{"formula": "MoRu6", "case": "(001) film, about 12 Å thick ({210} on the underlying cubic axes), with Ni for the outermost Ru", "xc": "LDA", "density of electronic states g(E) within roughly 0.2 eV on either side of the Fermi level [states/eV per atom]": 1.088}
{"formula": "Al3LiNi3Sc3Zn2", "sg": "Imm2, #44", "xc": "HSE06", "cell volume per atom [Å³ per atom]": 15}
{"formula": "KO8P2Sb", "sg": "R-3, #148", "case": "As incorporated on the O sublattice (4-fold site), sublattice concentration 1/32", "xc": "DD-RSH-CAM", "total spin magnetic moment of the cell [Bohr magnetons]": 1, "maximum spin magnetic moment on a single atom [Bohr magnetons]": 0.371}
{"formula": "Y4SnTe4", "sg": "C2/m", "xc": "HSE06", "density of electronic states g(E) within roughly 0.4 eV on either side of the Fermi level [states/eV per atom]": 0.071}